theta-aluminum(III) oxide, H–H complex (H(i)–H(i)), charge state 0, Cs symmetry | RPBE at r2SCAN's lattice | bond length r(H–H) in the defect center: 0.742 Å
magnesium monoxide in Fm-3m, No. 225, H–H complex (H(i)–H(i)), trigonal C_3v center, charge q = 0 | HSE06 at r2SCAN's lattice (remark: the structure may be metastable in r2SCAN; the structure changed as it relaxed) | bond length r(H–H) in the defect center (78-site supercell, one k point): 0.800 Å
wurtzite gallium mononitride in P63mc, No. 186, H–H complex (H(i)–H(i)), trigonal C_3v center, charge q = 0 | RPBE at r2SCAN's lattice | bond length r(H–H) in the defect center: 0.736 Å
alpha-quartz silicon(IV) oxide, H–H complex (H(i)–H(i)), defect charge 0, C2 point symmetry | RPBE at r2SCAN's lattice | bond length r(H–H) in the defect center: 0.734 Å